initially clean Ge(100)-p(2×2) with buckled dimers after adsorption of 1.6 HF molecules per nm², 1.28 nm² cell | r2SCAN+rVV10 (remark: from a provisional projection) | mean ICOHP per H-Ge bond, added H with 1 Ge neighbors: -6.08 eV | mean H-Ge bond order (ICOBI) for added H bonded to 1 Ge: 0.93